Simulation summary

At the r2SCAN level, a Ga atom (bonded to 5 O; 3.62 Å from the defect) at an O vacancy (charge +2; the missing O was bonded to 2 In, 1 Ga and 1 Zn; nearest metals In at 2.3 Å, Zn at 2.4 Å, In at 2.5 Å, Ga at 2.8 Å and Zn at 3.3 Å) in amorphous InGaZnO4 (remark: not checked against measurements; a learned potential made the glass; without the cell's charged background, about 0.2 eV higher per unit of positive charge; with the core hole its sign may differ) shows a Ga 1s binding energy shift without final-state effects, relative to the Ga average in the defect-free film of -0.42 eV and a ΔEB(Ga 1s, initial state) with respect to the same site in the defect-free cell of -0.10 eV.